First-principles data

Q: What does ωB97M-V//ωB97X-D3(BJ) give for the post-reaction complex of the ligand exchange RuHCl(CO)3 + AlH3 → RuH2(CO)3 + AlH2Cl in the gas phase (in the singlet electronic state) (remark: not checked against measurements)?
A: The relative enthalpy at 298 K (vs. separated reactants) is -287.8 kJ mol⁻¹.

Q: What does r2SCAN molecular dynamics give for the recoil ejection of HfF4 from the surface of initially bare monoclinic HfO2(-111), then modified (O replaced by 2 F: 5.3 per nm²) (kick along the outward normal to the group HfF4 as a whole with ligands that it shared with its neighbours, which has 3 Hf-O, 1 Hf-F and 4 F-Hf bonds to the surface and whose Hf lies 1.86 Å below the highest atom, 1.31 nm² cell at 0 K, one trajectory after a recoil of 15.76 eV, the departing fragment being the kicked atoms with any ligands that hung on them, less any that have broken away) (remark: may be off, as the trajectory didn't conserve energy well)?
A: The kinetic energy of the departing fragment along the surface normal at t = 15.62 fs is 13.52 eV, the kinetic energy of the departing fragment along the surface normal at t = 34.13 fs is 9.79 eV, the kinetic energy of the departing fragment along the surface normal at t = 52.71 fs is 6.97 eV, the kinetic energy of the departing fragment along the surface normal at t = 76.64 fs is 4.81 eV, the kinetic energy of the departing fragment along the surface normal at t = 103.64 fs is 3.99 eV and the kinetic energy of the departing fragment along the surface normal at t = 133.47 fs is 3.72 eV.

Task: estimate the DFT (PBEsol) result for the band of the antisymmetric C-H stretch of CH3 bonded to Al and Ir (the lower in wavenumber of 2 such; one mode per cell) at the reacting site before the step Cl* + AlMe2* → AlMe2Cl (earlier: AlMe2Cl monomer dissociates at its bond to Cl) on clean Ir(111) (1.0 nm² surface cell) (remark: not checked against measurements).
Answer: IR band intensity per simulation cell (electric field along the surface normal) 0.0 km/mol

Q: What does hybrid DFT (HSE06) give for a Sn_Mo center in 2H-molybdenum ditelluride (space group P63/mmc) (remark: a charge may not be stable)?
A: The q_min (lowest stable charge state) is -2 e.

Task: estimate the hybrid DFT (HSE06) result for interstitial oxygen near the 4H-SiC(1-100)/SiO2 interface (0.0 Å into the 4H-SiC from interface 2, bonded to 2 Si at charge +1, bonded to 2 Si at charge -2) (remark: one site in one model; a metastable level; its rebonding leaves an atom further out short of a bond; the defect moves or rebonds away from this site; its depth differs with its charge; this method missed its lab check; includes rebonding).
Answer: vertical transition level for charge -1 to -2 above the VBM of 4H-SiC 3.49 eV, Franck-Condon shift in the final state of the -1 → -2 charge transition 1.67 eV, vertical transition level for charge -2 to -1 above the VBM of 4H-SiC 0.82 eV, Franck-Condon shift in the final state of the -2 → -1 charge transition 1.01 eV and ΔQ = (Σ m_i ΔR_i²)^½ between charge states -1 and -2 5.4 amu^½ Å

Task: estimate the r2SCAN + dilute-defect thermodynamics result for a Mo_Si center in molybdenum disilicide (space group I4/mmm) (remark: not checked against measurements; may not be converged with the cell's size).
Answer: effective formation energy at 300 °C in the stoichiometric crystal 5.30 eV, Arrhenius formation energy at 300 °C in Mo-rich material (0.2 at.% excess Mo) 0.00 eV and Arrhenius formation energy at 300 °C in Si-rich material (0.2 at.% excess Si) 8.89 eV

Task: estimate the hybrid DFT (HSE06) result for an O vacancy near the interface of Hf0.5Zr0.5O2/SiO2 on Si(001) (2.1 Å into the amorphous SiO2 from interface 2, the first interface of SiO2 with Hf0.5Zr0.5O2, at a site bonded to 2 Si) (remark: one site in one model).
Answer: total spin magnetic moment (q = +2) 0.00 μ_B and shortest Si···Si separation across the vacancy, charge state +2 4.66 angstrom

Task: estimate the DFT (PBEsol) result for antipolar Pbca ZrO2 co-doped with 3.12% La on the cation sublattice and 1.56% Cl on the anion sublattice (zero stress, one Zr31LaO63Cl special quasirandom structure (SQS)) (remark: not checked against measurements).
Answer: shortest lattice parameter of the pseudocubic cell 5.052 angstrom, length of the middle pseudocubic axis 5.103 angstrom and long-axis lattice parameter of the pseudocubic cell 5.279 angstrom